Calculated properties

| compound | case | functional | remark | result |
|---|---|---|---|---|
| surface reaction H2O2(ads) → 2 OH(ads) on Rh(111) with 1.9 preadsorbed Cp ligands per nm² | 1.57 nm² cell | r2SCAN+rVV10//rev-vdW-DF2 | the same calculation in rev-vdW-DF2 missed its lab check on clean surfaces' barriers; the slab's lower magnetic state isn't used | activation energy from the adsorbed reactant 0.07 eV; reverse barrier referenced to the products adsorbed separately 3.12 eV |
| Ir(cyclo[CH2CHCHCHCHCH])(MeCp)(a) → Ir(MeCp)(a) + cyclo[CH2CHCHCHCHCH](a) on the Ir(100) facet | - | r2SCAN+rVV10//rev-vdW-DF2 | the same calculation in rev-vdW-DF2 missed its lab check; a bond is so stretched that an adsorbate may be little more than its pieces; an adsorbate's ring lies on the surface, and has nearly left its metal; the barrier may be too low, as DFT didn't follow the whole path | activation energy from the adsorbed reactant 0.44 eV |
| the reaction N2H4* → 2 NH2* on Mo(110) precovered with 1.7 C6H6 per nm² | 1.75 nm² cell | RPBE//rev-vdW-DF2 | - | activation energy from the adsorbed reactant 0.22 eV; reverse barrier referenced to the products adsorbed separately 2.77 eV |
| step CH3CH2I* → CH2CH2I* + H* on DMPD-precovered Ru(0001) (1.3 DMPD/nm²) | 1.59 nm² cell, dmpd: 2,4-dimethylpentadienyl | optB88-vdW//rev-vdW-DF2 | the same calculation in rev-vdW-DF2 missed its lab check on clean surfaces' barriers; the saddle is mainly another motion than the bond's breaking; a reactant or product has no intact minimum; further bonds break past the saddle | activation energy from the adsorbed reactant 0.20 eV |